At the the study of a defect (r²SCAN, against HSE06's band edges) level, As vacancy in CaMgZnAs2 [P3m1] shows a defect formation energy E_f (E_F at midgap, most favorable chemical potentials) of 2.32 eV.